DFT results

formula & space group & system & functional & density of states within about 0.4 eV of the Fermi level [states/eV per atom] \\
\hline
BaCoSO & Cmcm & no spin & DFT (PBEsol) & 0.904 \\